Q: What does r2SCAN give for CdZn3S2Se2 (Pmm2)?
A: The formation energy from the elements is -0.9 eV atom⁻¹.

Q: What does PBEsol give for a two-dimensional crystal of thallous fluoride?
A: The E<sub>vac</sub> − E<sub>VBM</sub> is 5.8 eV.

Task: estimate the MACE-MPA-0 (machine-learned potential) result for SrTiH<sub>4</sub> (R-3m).
Answer: incompressibility 58 GPa

Q: What does PET-OMAD-S+D3(BJ) (machine-learned potential) give for ScSiTe<sub>3</sub> (P-31m)?
A: The incompressibility is 38 GPa.

Task: estimate the HSE06 result for Na2ZrSeO6 (R-3) (+1% biaxial strain in the (0001) plane).
Answer: lattice parameter along the a axis 5.425 angstrom, unit-cell parameter c 13.09 angstrom, mass density 4.662 g/cm^3, average nearest-neighbor distance 1.946 angstrom, minimum distance from Zr to its nearest neighbors 2.071 angstrom and first-shell Zr bond distance (max.) 2.071 angstrom

Q: What does r2SCAN give for Ti<sub>5</sub>Cu<sub>6</sub>Al (Immm)?
A: The N(E) within ~0.4 eV of E<sub>F</sub> is 0.667 states/eV per atom, the spin polarisation of the electronic states near the Fermi level is 17.43 % and the largest local spin magnetic moment μ<sub>spin</sub> is 0.965 Bohr magnetons.

Task: estimate the r2SCAN result for Ca<sub>2</sub>Zr<sub>2</sub>N<sub>5</sub> (P4/mmm).
Answer: formation energy from the elements -1.0 eV atom⁻¹

Q: What does rev-vdW-DF2 give for Nb<sub>3</sub>Se<sub>2</sub> (I4/mmm) (ε<sub>biax</sub> = +3% in the (001) plane, all other strains zero)?
A: The calculated energy band gap is 0.0 eV.

Task: estimate the HSE06 result for B<sub>4</sub>P<sub>3</sub>As (I-42m) (-3% uniaxial deformation along [001]).
Answer: calculated lowest direct bandgap 1.546 eV

Q: What does HSE06 give for V<sub>4</sub>C<sub>3</sub>O (R-3m)?
A: The formation energy from the elements is -0.9 eV atom⁻¹.

Task: estimate the r2SCAN result for Ag2NiPbO4 (P2/m) (remark: not the ground state).
Answer: calculated energy band gap 0.0 eV

Q: What does PBEsol give for WTeO6 (Cmmm) (-1.6% biaxial strain in the (100) plane)?
A: The calculated lowest direct bandgap is 1.402 eV.

Q: What does EAM (force field) give for MoNi<sub>2</sub> (P6/mmm)?
A: The wavenumber of the lowest-lying optical phonon at the Brillouin zone centre (negative if imaginary) is -28.16 cm-1.

Task: estimate the r²SCAN+rVV10 result for Ni<sub>2</sub>Au<sub>2</sub>In<sub>5</sub>Bi (P3m1).
Answer: V/N 21 Å³/atom

Q: What does PET-OMat-S (machine-learned potential) give for Sr<sub>2</sub>AgMg (P2<sub>1</sub>/m)?
A: The wavenumber of the lowest-lying optical phonon at the Brillouin zone centre (negative if imaginary) is 43.10 cm-1.

Task: estimate the r2SCAN result for Mg<sub>2</sub>Co<sub>2</sub>Ga (Immm) (remark: doubtful).
Answer: formation energy from the elements 0.0 eV atom⁻¹